Simulation summary

the aqueous equilibrium [Co(HSO4)(H2O)5]²⁺ ⇌ [Co(SO4)(H2O)5]⁺ + H⁺, ligand, in any protonation state: sulfate | DLPNO-CCSD(T)/CBS//B3LYP-D4 plus ωB97M-V/SMD solvation with no outer waters and a literature proton hydration energy (remark: the same calculation in ωB97M-V/SMD missed its lab check; the method's mean absolute error on like measurements is 4.4 log units) | acid dissociation constant (pKa) at 25 °C -10.8
wet-etch step in which H3PO4 in water breaks the Si-N bond of the SiBN cluster model SiF3-NHBH2, 3 further explicit waters, etchant at 1 mol/L, associative path | ωB97M-V/C-PCM//B3LYP-D4 (remark: this method missed its lab check; in ωB97M-V/SMD it lies below a neighboring minimum, so is no barrier from that side) | Gibbs free energy of TS3 (Si-N bond cleavage) relative to the separated reactants at 25 °C 29.9 kJ/mol
In2O3(111) (bixbyite, clean surface), C atom (bonded to 2 H, C and S) of intact adsorbed EtSH, coverage 0.56 per nm² | r2SCAN+rVV10 (remark: at best metastable, as a reacted form is lower) | length of the shortest carbon–hydrogen bond 1.09 Å | longest C-H bond distance 1.10 Å | bond length d(C-C) 1.52 Å | length of the C–S bond 1.83 Å | z − z(top heavy atom of the adsorbate-free surface) 1.7 Å
single Zr adatom on the Re(0001) surface | PBEsol (remark: the same calculation in r2SCAN+rVV10 missed its lab check on barriers) | hopping barrier along the easiest diffusion direction 0.222 eV
vacuum-separated HfO2 (101) slab containing 6 cation planes and constructed from the tetragonal structure (space group P42/nmc), indexed on a 3.6 × 3.6 × 5.2 Å cell, bare, doped with 1 Ta for Hf and 1 N for O per 45 Å² cell, dopants in the middle layers | r2SCAN+rVV10 (remark: not checked against measurements; the doped film is only metastable) | average bond-vector change from doping in the 1-from-surface cation layer, both-face mean 0.03 Å | average bond-vector change from doping in the 2-from-surface cation layer, both-face mean 0.06 Å | average bond-vector change from doping in the 3-from-surface cation layer, both-face mean 0.11 Å
gas-phase ligand exchange between VOCl3 and Al(C2H5)3 to form VO(C2H5)Cl2 and Al(C2H5)2Cl | transition-state theory with Eckart tunneling on ωB97M-V//ωB97X-D3(BJ) (remark: not checked against measurements; a lower saddle may exist; one step's saddle wasn't found in DFT; overstated, as the saddle lies below the reactants) | log10 of the high-pressure-limit rate constant (cm³ molecule⁻¹ s⁻¹) at 100 °C -14.7 | log10 of the high-pressure-limit rate constant (cm³ molecule⁻¹ s⁻¹) at 200 °C -14.9 | log10 of the high-pressure-limit rate constant (cm³ molecule⁻¹ s⁻¹) at 300 °C -15.1 | log10 of the high-pressure-limit rate constant (cm³ molecule⁻¹ s⁻¹) at 400 °C -15.1
the reactant complex of the gas-phase oxidative addition Pt(CH3)2(CO) + HI → PtH(CH3)2I(CO), singlet | ωB97X-D3(BJ) | ΔS with respect to the free reactants at 298 K and 1 bar -144.7 J/(mol K) | overall charge on the first reactant's atoms by Hirshfeld (stockholder) partitioning -0.20 e
V_N–H pair near the SiO2/GaN heterointerface on the polar faces, 5.9 Å into the GaN from interface 2, the N face, (000-1), of GaN against SiO2 | r2SCAN (remark: one site in one model; the passivant doesn't stay bonded at the defect; not checked against measurements) | binding energy with respect to atomic H (positive = exothermic binding), q = +2 → +2 3.37 eV | Eb vs. free H atom (EF = EV of GaN, positive when bound) 3.26 eV | E_bind(H) (isolated-atom reference, exothermic positive, EF at midgap of GaN) 2.08 eV